DFT results

Within DFT-PBE, Cu₁₂Sn₃Sb [Pmm2, No. 25] ((001) in-plane biaxial strain of +1.5%) is found to have a mean atomic volume of 14.9 Å³/atom.